Computed values

When Sr2TiSnO6 [P4/m] (biaxially strained by -1.5% in the (110) plane) is calculated with PET-OMat-S (machine-learned potential), the energy relative to the unstrained structure is 6.139 meV per atom and the average in-plane stress (tensile positive) is -5.159 GPa.
When Sr3Zr3Co2Ni2 [Cm] is calculated with GGA-PBEsol, the density of states N(E) averaged over approximately EF ± 0.2 eV is 0.984 states/eV per atom.
We ran GGA-PBEsol on Sr2Hf2O5Te [I422] (at 2 GPa) (remark: doubtful: the result may have an error that comes from the set-up or the analysis) and found that its CBM effective mass is 0.66 m0.
We ran DFT-LDA on LiBeAs [P4/nmm] (-2% uniaxial strain along [100]) and found that its CBM effective mass is 0.30 m0.
When PdPt3SiGe3 [Pm] is calculated with GGA-PBE, the density of states N(E) averaged over approximately EF ± 0.2 eV is 0.244 states/eV per atom.
We ran GGA-PBEsol on LiInOTe [Pmm2] and found that its lowest zone-centre optic mode frequency (negative when imaginary) is 57.91 cm^-1.
We ran GFN1-xTB (tight binding) on Ge2SiC [P3m1] (at p = 8 GPa) and found that its volume is 17.4 Å³ per atom.
We ran SevenNet-l3i5 (machine-learned potential) on Co4Rh3Al7 [P3m1] and found that its elastic tensor component C44 is 47.29 GPa, its ν (Hill average) is 0.359, its aggregate compressional wave velocity VP is 5.760 km s⁻¹, its aggregate shear-wave velocity VS is 2.702 km s⁻¹ and its Debye temperature from elastic constants is 376.7 K.